DFT results

According to ωB97X-D3(BJ), gaseous GaMe2(nBu)⁺ (doublet, cation of: butyldimethylgallium) has a Hirshfeld charge q(Ga) of 0.61 e, a Hirshfeld charge q(CH3) of each methyl ligand of -0.01 e, a Hirshfeld charge on the butyl ligand of 0.43 e, a Hirshfeld ρs(Ga) of 0.15, a sum of Hirshfeld atomic spin populations within each CH3 ligand of 0.06 and a Hirshfeld spin population on the butyl ligand of 0.74.
At the ωB97X-D3(BJ) level, gaseous GaCl2(OMe)⁻ (doublet, anion of: dichloro(methoxo)gallium) shows a Hirshfeld charge q(Ga) of 0.20 e, a Hirshfeld charge on each Cl atom of -0.39 e, a methoxy group Hirshfeld charge q(OMe) of -0.43 e, a Hirshfeld ρs(Ga) of 0.73, a Hirshfeld spin population per Cl atom of 0.10 and a Hirshfeld spin population on the methoxo ligand of 0.07.
At the ωB97X-D3(BJ) level, gaseous Ga(tBu)3⁻ (doublet, anion of: tris(tert-butyl)gallium) shows a Hirshfeld charge q(Ga) of 0.16 e, a Hirshfeld charge on each tert-butyl ligand of -0.38 e, a Hirshfeld ρs(Ga) of 0.61 and a Hirshfeld spin population on each tert-butyl ligand of 0.13.
According to ωB97X-D3(BJ), gaseous Ga(NH3)⁺ (singlet, cation of: amminegallium) has a Hirshfeld charge q(Ga) of 0.67 e and a sum of Hirshfeld atomic charges over the NH3 ligand of 0.33 e.
According to ωB97X-D3(BJ), gaseous GaCl3(NH3)⁺ (doublet, cation of: amminetrichlorogallium) has a Hirshfeld charge q(Ga) of 0.52 e, a lowest net atomic charge on Cl from Hirshfeld population analysis of -0.10 e, a most positive chlorine Hirshfeld atomic charge of 0.07 e, a sum of Hirshfeld atomic charges over the NH3 ligand of 0.45 e, a Hirshfeld ρs(Ga) of 0.01 and a lowest Hirshfeld spin population among the chlorine atoms of 0.00.
According to ωB97X-D3(BJ), gaseous Ga(SiH3)2⁺ (singlet, cation of: bis(silyl)gallium) has a Hirshfeld charge q(Ga) of 0.60 e and a Hirshfeld charge on each silyl ligand of 0.20 e.
According to ωB97X-D3(BJ), gaseous Ga(CH2Ph)Cl2⁻ (doublet, anion of: (benzyl)dichlorogallium) has a Hirshfeld charge q(Ga) of 0.16 e, a Hirshfeld charge on the benzyl ligand of -0.37 e, a lowest net atomic charge on Cl from Hirshfeld population analysis of -0.40 e, a most positive chlorine Hirshfeld atomic charge of -0.38 e, a Hirshfeld ρs(Ga) of 0.68 and a Hirshfeld spin population on the benzyl ligand of 0.15.
At the ωB97X-D3(BJ) level, gaseous GaCl2(NH3)⁻ (singlet, in loosely held pieces, anion of: amminedichlorogallium) shows a Hirshfeld charge q(Ga) of -0.02 e and a Hirshfeld charge on each Cl atom of -0.44 e.
At the ωB97X-D3(BJ) level, gaseous GaCl3(NCMe)⁺ (doublet, cation of: (acetonitrile)trichlorogallium) shows a Hirshfeld charge q(Ga) of 0.55 e, a lowest net atomic charge on Cl from Hirshfeld population analysis of -0.11 e, a most positive chlorine Hirshfeld atomic charge of 0.06 e, a Hirshfeld charge on the acetonitrile ligand of 0.43 e, a Hirshfeld ρs(Ga) of 0.01 and a lowest Hirshfeld spin population among the chlorine atoms of 0.00.
According to ωB97X-D3(BJ), gaseous GaH(OH2) (name: aquahydridogallium) has a Hirshfeld charge q(Ga) of 0.07 e, a Hirshfeld (stockholder) charge of the terminal H directly attached to the central Ga of -0.22 e and a Hirshfeld charge on the aqua ligand of 0.15 e.
According to ωB97X-D3(BJ), gaseous GaHCl (name: chlorohydridogallium) has a Hirshfeld charge q(Ga) of 0.34 e, a Hirshfeld charge q(H) of -0.10 e, a Hirshfeld charge q(Cl) of -0.24 e, a Hirshfeld ρs(Ga) of 0.72, a Hirshfeld ρs(H) of 0.17 and a Hirshfeld ρs(Cl) of 0.11.
According to ωB97X-D3(BJ), gaseous GaOCl (name: chlorooxogallium) has a Hirshfeld charge q(Ga) of 0.62 e, a Hirshfeld charge q(O) of -0.50 e and a Hirshfeld charge q(Cl) of -0.13 e.
At the ωB97X-D3(BJ) level, gaseous Ga(O2CH)2⁺ (singlet, cation of: bis(formato)gallium) shows a Hirshfeld charge q(Ga) of 0.91 e and a Hirshfeld charge on each formato ligand of 0.04 e.
At the ωB97X-D3(BJ) level, gaseous GaS⁺ (triplet, cation of: gallium monosulfide) shows a Hirshfeld charge q(Ga) of 0.71 e, a Hirshfeld charge q(S) of 0.28 e, a Hirshfeld ρs(Ga) of 0.03 and a Hirshfeld ρs(S) of 1.97.
According to ωB97X-D3(BJ), gaseous Ga(OEt)3 (name: triethoxogallium) has a Hirshfeld charge q(Ga) of 0.66 e and a Hirshfeld charge on each ethoxo ligand of -0.22 e.
According to ωB97X-D3(BJ), gaseous GaMe(iBu) (name: isobutyl(methyl)gallium) has a Hirshfeld charge q(Ga) of 0.31 e, a Hirshfeld charge on the CH₃ ligand of -0.17 e, a Hirshfeld charge on the isobutyl ligand of -0.14 e, a Hirshfeld ρs(Ga) of 0.70, a CH3 spin population (Hirshfeld) of 0.12 and a Hirshfeld spin population on the isobutyl ligand of 0.18.
At the ωB97X-D3(BJ) level, gaseous GaMeI2⁻ (doublet, anion of: diiodo(methyl)gallium) shows a Hirshfeld charge q(Ga) of 0.07 e, a Hirshfeld charge on the CH₃ ligand of -0.27 e, a Hirshfeld charge on each I atom of -0.40 e, a Hirshfeld ρs(Ga) of 0.64, a CH3 spin population (Hirshfeld) of 0.13 and a Hirshfeld spin population per I atom of 0.11.
According to ωB97X-D3(BJ), gaseous GaEtCl⁻ (singlet, anion of: chloro(ethyl)gallium) has a Hirshfeld charge q(Ga) of -0.11 e, a Hirshfeld charge of the ethyl ligand of -0.40 e and a Hirshfeld charge q(Cl) of -0.48 e.
According to ωB97X-D3(BJ), gaseous Ga(CF3)2 (name: bis(trifluoromethyl)gallium) has a Hirshfeld charge q(Ga) of 0.41 e, a Hirshfeld charge on each trifluoromethyl ligand of -0.21 e, a Hirshfeld ρs(Ga) of 0.70 and a Hirshfeld spin population on each trifluoromethyl ligand of 0.15.
At the ωB97X-D3(BJ) level, gaseous Ga(C5Me5)Me2⁺ (doublet, rearranged, cation of: dimethyl(pentamethylcyclopentadienyl)gallium) shows a Hirshfeld charge q(Ga) of 0.56 e and a Hirshfeld ρs(Ga) of 0.03.
According to ωB97X-D3(BJ), gaseous GaF2I (name: difluoroiodogallium) has a Hirshfeld charge q(Ga) of 0.63 e, a Hirshfeld charge on each F atom of -0.29 e and a Hirshfeld charge q(I) of -0.05 e.
At the ωB97X-D3(BJ) level, gaseous GaMe(iPr)⁻ (singlet, anion of: isopropyl(methyl)gallium) shows a Hirshfeld charge q(Ga) of -0.18 e, a Hirshfeld charge on the CH₃ ligand of -0.38 e and a Hirshfeld charge q(iPr) of -0.44 e.
At the ωB97X-D3(BJ) level, gaseous Ga(SiH3)⁺ (doublet, cation of: (silyl)gallium) shows a Hirshfeld charge q(Ga) of 0.68 e, a total charge of the silyl moiety in the Hirshfeld scheme of 0.32 e, a Hirshfeld ρs(Ga) of 0.54 and a Hirshfeld spin population of the silyl group of 0.46.